Computed values

With r2SCANh, we obtain for Ba21W6MoO42 (space group R-3) a formation energy of -2.88 eV/atom.
With r²SCAN, we obtain for Sr2YCu3O6 (space group P4/mmm) a formation energy of -2.13 eV/atom.
With r²SCAN, we obtain for LiPd2Al (space group Fm-3m, #225) a volume of 13.4 Å³/atom.
Calculations on Ni8Pt8B (space group I4/mmm, #139) with r²SCAN yield a magnetic moment of 0.49 μB/atom.
Calculations on BaAc2Al2TiO9 (space group P3m1, #156) with DD-r2SCANH with spin-orbit coupling yield an excess of the least direct gap over the band gap by DD-r2SCANH of 0.00 eV.
Calculations on the (110) face of AgZnAuSiS4 (space group I-4, #82) with r2SCAN+rVV10 yield a surface energy of 0.60 J/m2.
Calculations on RbKLiAlAs2 (space group Pbcm) with HSE06+D3 yield a theoretical band gap of 2.59 eV.
With r2SCANh, we obtain for Be2TiN2 (space group P63/mmc, #194) a formation energy of -1.34 eV/atom.